DFT results

amorphous mixed oxide of indium, gallium and zinc in the atomic proportions 1:2:1, 36 Ga atoms, pristine, quenched model 6 | HSE06 on r²SCAN geometries (remark: such values missed their lab check; a learned potential made the glass) | mean absolute ⁷¹Ga NQCC (C_Q) over all Ga nuclei: 18.3 MHz | average absolute ⁷¹Ga NQCC (C_Q) across the 30 sites bonded to 4 O atoms: 18.5 MHz | average absolute ⁷¹Ga NQCC (C_Q) across the 6 sites bonded to 5 O atoms: 17.5 MHz
amorphous gallium-zinc oxide (5:1 Ga:Zn), 60 Ga atoms, pristine, quenched model 3 | r2SCAN (remark: such values missed their lab check; a learned potential made the glass) | mean absolute ⁷¹Ga NQCC (C_Q) over all Ga nuclei: 17.8 MHz | average absolute ⁷¹Ga NQCC (C_Q) across the 38 sites bonded to 4 O atoms: 18.5 MHz | average absolute ⁷¹Ga NQCC (C_Q) across the 20 sites bonded to 5 O atoms: 17.0 MHz